Computed values

## the gas-phase oxidative addition Ir(acac)(CO) + NH3 → IrH(acac)(NH2)(CO), acac: acetylacetonate
PBE0-D3(BJ)//ωB97X-D3(BJ) results
remark: the same calculation in ωB97M-V missed its lab check on activation energies
enthalpy of activation at 298 K (singlet pathway, from separated reactants): -72.6 kJ mol⁻¹